{"formula": "interstitial O near the interface of SiO2 on the polar faces of 4H-SiC", "case": "0.3 Å into the 4H-SiC from interface 1, the Si face, (0001), of 4H-SiC against SiO2, bonded to 1 C + 1 Si at charge 0, bonded to 2 Si at charge -2", "xc": "HSE06", "remark": "one site in one model; one charge is only metastable; its rebonding leaves an atom further out short of a bond; this method missed its lab check; includes rebonding", "ε_vert(-1 → 0) − E_VBM of 4H-SiC [eV]": 0.07, "ionic relaxation energy in charge state 0 after a vertical transition from charge state -1 [eV]": 3.29, "mass-weighted distortion ΔQ (0/-1) [amu^½ Å]": 10.1}
{"formula": "LiF (lithium fluoride)", "sg": "Fm-3m", "case": "tensile loading in the [111] direction, uniaxial stress state", "xc": "r2SCAN", "remark": "past the first instability in r2SCAN", "volume change at 17.5% tensile strain [%]": 15.7, "volume change at 20% tensile strain [%]": 18.4, "volume change at 22.5% tensile strain [%]": 21.4, "volume change at 25% tensile strain [%]": 24.5, "volume change at 27.5% tensile strain [%]": 27.9, "volume change at 30% tensile strain [%]": 31.5}
{"formula": "2H-WSe₂", "case": "O_Se-Cl_Se complex, 2H polytype, at the measured lattice, charge +1, C3v symmetry, local vibrational mode: the highest of 4", "xc": "HSE06", "harmonic vibrational wavenumber [cm⁻¹]": 533}
{"formula": "an extra Sn atom in porous organosilicate glass (SiCOH) with two methyl groups to three Si", "case": "mean over cells' lowest sites", "xc": "DD-PBE0 on r2SCAN geometries", "remark": "not checked against measurements; the glass is a bond-switching model", "double donor level (+2/+1) above Ev [eV]": 4.21, "donor level (+1/0) above Ev [eV]": 5.74}
{"formula": "hydroxylated β-Ga2O3(010), with 5.8 terminal OH and 5.8 bridging OH per nm²", "case": "reaction O-H* + O-Ga(OH)2* → (O)2Ga(OH)* + H2O (condensation; following O-H* + GaMe3 → O-GaMe2* + CH4 and then O-GaMe2* + H2O → O-GaMe(OH)* + CH4 and then O-GaMe(OH)* + H2O → O-Ga(OH)2* + CH4; the grafted Ga is bonded to one O and one OH of the surface), 1.37 nm² cell", "xc": "r2SCAN+rVV10", "remark": "not checked against measurements; a higher saddle may lie on the way; may be largely strain; the path ends above the lowest product, and the step's own rise may be far lower", "maximum uphill energy along the full pathway through desorption, from any state to any later one [eV]": 1.77}
{"formula": "monoclinic ZrO₂", "case": "Cl_O-Ca_Zr complex, charge -2, spin 1/2, on the O site with 3 Zr at a mean 2.09 Å, about C1 symmetry, nucleus: Zr with 7 O at 2.06 to 2.29 Å, 5.56 Å from the atom with the most spin", "xc": "DD-PBE0 on HSE06 geometries", "remark": "hardly checked against measurements for such a metal; much of the isotropic part may be the PAW potential's error; the isotropic part is numerically unsure by about 3 MHz; the orbital term is left out, and may be large; the isotropic part lacks core polarization", "⁹¹Zr isotropic hyperfine coupling constant [MHz]": -5.48}
{"formula": "θ-Al₂O₃", "sg": "C2/m", "case": "V_Al-mediated Hf_Al diffusion, path: the lowest for long-range travel along one line, charge -2", "xc": "r2SCAN", "remark": "a rival form or path lies close; not checked against measurements", "migration volume ΔVm = ∂Em/∂P [Å^3]": 0.0, "∂Em/∂ε_biax in the (001) plane, tensile strain positive [meV/%]": 58, "change in migration barrier per unit tensile strain, uniaxial stress along [100] [meV/%]": 5}
{"formula": "bare Ru(0001) surface", "case": "band of the rock of CH3 bonded to three Ru (the lower in wavenumber of 2 such; one mode per cell) at the reacting site after the step SiMe3* → SiMe2* + Me* (earlier: SiMe3(NMe2) dissociates at its bond to NMe2), A_cell = 1.0 nm²", "xc": "r2SCAN+rVV10", "remark": "such values missed their lab check in r2SCAN+rVV10; the product may have lower forms", "ω_harm [cm⁻¹]": 440, "harmonic freq. (deuterated, H → D) [cm⁻¹]": 329}